| Compound | Space group | Case | Method | Formation energy [eV] |
|---|---|---|---|---|
| ScInAl2N4 | P2/m | neutral Al-on-In antisite defect, vs. pure elements, 32 atoms/cell | PBE | -3.0 |